HSE06 predicts that monoclinic Co5NiB2 (cobalt nickel boride) (C2) has a calculated band gap of 0.0 eV.
HSE06 gives a film with its surfaces parallel to the (11-20) planes of AlB2 (aluminum diboride) (≈8-Å-thick layer) a calculated band gap of 0.0 eV.
optB86b-vdW gives orthorhombic La-Pd compound La3Pd (Cmcm) a calculated band gap of 0.0 eV.
PBEsol predicts that a (111) film of TiAl3 (about 9 Å thick) has a calculated band gap of 0.0 eV.